DFT results

We ran r2SCAN+rVV10, from the Fermi surface on tetragonal Lu2Pd2Pb (P4/mbm) and found that its mean plasma energy ħω_p is 4.71 eV.
We ran derived from HSE06 and from r2SCAN's bands fitted to HSE06's (with spin-orbit coupling) on monoclinic AlPN2 (Cc) (temperature: 300, bands: hse06, carriers: holes, doping: 19) and found that its computed electronic band gap E_g with SOC included is 3.15 eV.